DFT results

## PdZr2C (No. 63)
r²SCAN results
Re(ε) at 633 nm: 1.7
imaginary part of the dielectric constant at a wavelength of 633 nm: 20